Calculated properties

free-standing HfO2 slab (parent phase: polar orthorhombic Pca21, orientation: (100), cation layers: 6), P ∥ c, bare 1×2 surface cell (51 Å²), 1 Ce_Hf in the outermost cation layer by r2SCAN on r2SCAN+rVV10 geometries (remark: the same calculation in r2SCAN+rVV10 missed its lab check; includes a lasting rearrangement of the host) -> segregation energy of Ce from the film's middle, negative if favorable -1.005 eV per Ce
free-standing rutile (P42/mnm) TiO2(110) slab with 6 cation layers, 2x1 cell, bare film, Ce-doped at 1 Ti sites, cell area 38 Å², dopants in the 2nd cation layer by r2SCAN on r2SCAN+rVV10 geometries (remark: the same calculation in r2SCAN+rVV10 missed its lab check) -> segregation energy of Ce from the film's middle, negative if favorable -0.085 eV per Ce
substrate-free ZrO2 film 6 cation layers thick, cut parallel to the (001) plane of the monoclinic P21/c crystal, 2x1 cell, bare film, Ce-doped at 1 Zr sites, cell area 54 Å², dopants in the 2nd cation layer by r2SCAN on r2SCAN+rVV10 geometries (remark: the same calculation in r2SCAN+rVV10 missed its lab check) -> segregation energy of Ce from the film's middle, negative if favorable -0.336 eV per Ce